DFT results

## cubic NbRb₃Te₄ (I-43m)
r2SCAN results
V/N: 43.6 Å³ per atom